Calculated properties

| Crystal | Space group | Theory | Result |
|---|---|---|---|
| rhombohedral CaNi12P6 | R-3m, No. 166 | r²SCAN | mean Bader basin volume (Ca) 14.8 Å³; mean Bader basin volume (Ni) 11.5 Å³; mean Bader basin volume (P) 14.3 Å³ |
| cubic Tb4PdGa12 | Im-3m, No. 229 | r²SCAN | interband ε2 (3 eV) 17; interband ε2 (5 eV) 7.6 |